{"compound": "SnBr2", "space_group": "Pnma, No. 62", "method": "r2SCAN+rVV10, averaged at 300 K", "mean hole effective mass m_h* [mₑ]": 1.363}
{"compound": "SrTiCl6", "space_group": "R3, No. 146", "method": "r2SCAN+rVV10", "formation enthalpy [eV/atom]": -2.24}
{"compound": "Cs3S4I9", "space_group": "P2, No. 3", "method": "r2SCAN+rVV10", "formation enthalpy [eV/atom]": -0.66}
{"compound": "HfAuSn", "space_group": "P63mc, No. 186", "method": "r²SCAN", "formation enthalpy [eV/atom]": -0.31}
{"compound": "NaNbO2", "space_group": "P63/mmc, No. 194", "method": "DD-r2SCANH with spin-orbit coupling", "smallest vertical gap relative to the band gap E_g, both from DD-r2SCANH [eV]": 0.10}
{"compound": "pyrochlore Lu2Ti2O7", "method": "r²SCAN", "formation enthalpy [eV/atom]": -3.60}
{"compound": "LiCuAl2", "space_group": "P-3m1, No. 164", "method": "r²SCAN", "flat-surface absorptance averaged over the solar spectrum [%]": 39, "LSPR quality factor −ε′/ε″ (λ = 300 nm)": 1.12, "optical reflectance for 300 nm light [%]": 70, "light transmittance τ_v of a layer of thickness 10 nm under daylight illumination [%]": 24, "reflectance contrast between polarisations at 300 nm [points]": 3, "ω_p,mid/ω_p,max (principal values)": 1}
{"compound": "ScRuGe", "space_group": "P-62m", "method": "r²SCAN", "rms group velocity of electrons at the Fermi energy [10⁵ m/s]": 4.17, "maximum-to-minimum plasma frequency ratio": 7.41}